Calculated properties

RhAl (CsCl prototype), Σ3 (112)[1-10] symmetric tilt grain boundary, Ti on Rh site, one solute atom per 0.87 nm²; DFT-r2SCAN (remark: not checked against measurements); impurity segregation energy at the most favourable site with respect to a substitutional lattice site in bulk RhAl (negative = exothermic) -0.68 eV